Simulation summary

We ran r²SCAN on the vacancy-N pair (V_Y–N_O) in cubic Y2O3 (charge +2, on the Y site with 6 O at 2.25 to 2.33 Å, atom: Y with 5 O at 2.17 to 2.28 Å, 2.4 Å from the defect) and found that its ground-state partial charge on yttrium from Bader analysis is 2.15 e and its change in Y Bader charge relative to the perfect crystal is -0.05 e.